crystal & symmetry & lab value & method & result \\
\hline
corundum-type In$_2$O$_3$ & No. 167 & In2O3 (phase not stated): Young's modulus = 160.03 GPa (film, 298 K, crystallised by plasma bombardment at -800 V bias, on glass, 30 nm indentation depth, nanoindentation) & MACE-MPA-0 (machine-learned potential) & shear modulus (Hill average) 62.02 GPa; Young's modulus (Hill average) 163.8 GPa; elastic constant C11 260.0 GPa; elastic constant C12 131.2 GPa; elastic constant C13 102.0 GPa; elastic constant C33 197.5 GPa \\
Mg$_4$SnSiO$_8$ & No. 216 & - & MACE-MPA-0 (machine-learned potential) & shear modulus (Hill average) 80.67 GPa; Young's modulus (Hill average) 206.8 GPa; highest zone-centre vibration of the computed cell 755.0 cm⁻¹; energy of mixing from Mg2SnO4 and Mg2SiO4 in the Fd-3m structure 21.63 meV/atom; Poisson's ratio (Hill average) 0.282; longitudinal speed of sound in a polycrystal 8.062 km/s \\
W$_6$MoN$_7$ & No. 187 & - & PET-MAD-S 1.6 (machine-learned potential) & shear modulus (Hill average) 128.3 GPa; Young's modulus (Hill average) 341.6 GPa; elastic constant C11 535.9 GPa; elastic constant C12 204.6 GPa; elastic constant C13 239.5 GPa; elastic constant C33 614.8 GPa \\
Ti$_2$SnSi$_3$O$_{12}$ & No. 1 & - & SevenNet-0+D3(BJ) (machine-learned potential) & shear modulus (Hill average) 16.55 GPa; Young's modulus (Hill average) 38.32 GPa; highest zone-centre vibration of the computed cell 1068 cm⁻¹; energy of mixing from TiSiO4 and SnSiO4 in the P2 structure -3.562 meV/atom; Poisson's ratio (Hill average) 0.158; longitudinal speed of sound in a polycrystal 3.721 km/s \\